{"compound": "RaAuSeF", "space_group": "P4/nmm", "system": "-0.5% biaxial strain in the (110) plane", "method": "HSE06 hybrid DFT", "calculated smallest valence-to-conduction band gap at the same k-point [eV]": 1.074, "strain-induced change in total energy [meV per atom]": 0.195, "mean in-plane stress (negative in compression) [GPa]": -0.264}
{"compound": "Na2Mg2AsBi", "space_group": "P4mm, #99", "method": "r2SCAN meta-GGA", "calculated smallest valence-to-conduction band gap at the same k-point [eV]": 0.878}
{"compound": "Sr4SnTe5", "space_group": "I4/mmm, #139", "system": "+0.75% [001] uniaxial strain", "method": "HSE06 hybrid DFT", "calculated smallest valence-to-conduction band gap at the same k-point [eV]": 1.208}
{"compound": "double perovskite cesium silver antimony bromide", "method": "HSE06 hybrid DFT", "calculated smallest valence-to-conduction band gap at the same k-point [eV]": 2.692}
{"compound": "Rb3KSe2", "space_group": "P-4m2", "method": "HSE06 hybrid DFT", "calculated smallest valence-to-conduction band gap at the same k-point [eV]": 2.743}
{"compound": "GaB2P3", "space_group": "P3m1, #156", "method": "r2SCANh", "calculated smallest valence-to-conduction band gap at the same k-point [eV]": 2.099}
{"compound": "TiS2 (titanium disulfide)", "space_group": "P42/mnm, #136", "method": "HISS", "remark": "doubtful", "calculated smallest valence-to-conduction band gap at the same k-point [eV]": 0.661}
{"compound": "Cd2SiSeS3", "space_group": "P1", "method": "HSE06 hybrid DFT", "calculated smallest valence-to-conduction band gap at the same k-point [eV]": 3.016}
{"compound": "Cs2TeBr4I2", "space_group": "C2/m, #12", "method": "v2-sregTM", "calculated smallest valence-to-conduction band gap at the same k-point [eV]": 2.068}
{"compound": "Mg6SnS8", "space_group": "Fm-3m, #225", "method": "RS-DDH", "calculated smallest valence-to-conduction band gap at the same k-point [eV]": 2.810}
{"compound": "PbSb2O6-type calcium metaantimonate", "system": "(0001) biaxial strain, ε∥ = -4.5%, ε⊥ = 0", "method": "HSE06@PBE", "calculated smallest valence-to-conduction band gap at the same k-point [eV]": 5.833}
{"compound": "CsAcSeTe", "space_group": "R3m, #160", "method": "DSH", "calculated smallest valence-to-conduction band gap at the same k-point [eV]": 3.734}
{"compound": "InAl2NP2", "space_group": "I-4m2, #119", "system": "-4.5% [001] uniaxial strain", "method": "TPSSh", "calculated smallest valence-to-conduction band gap at the same k-point [eV]": 1.332}
{"compound": "Mg4ZnS5", "space_group": "R3m", "method": "PBEsol0", "calculated smallest valence-to-conduction band gap at the same k-point [eV]": 4.438}
{"compound": "M'-LuTaO4", "space_group": "P2/c", "method": "HSE06 hybrid DFT", "calculated smallest valence-to-conduction band gap at the same k-point [eV]": 6.025}
{"compound": "Na2Hf2O5", "space_group": "C2/m, #12", "method": "r2SCAN meta-GGA", "calculated smallest valence-to-conduction band gap at the same k-point [eV]": 4.072}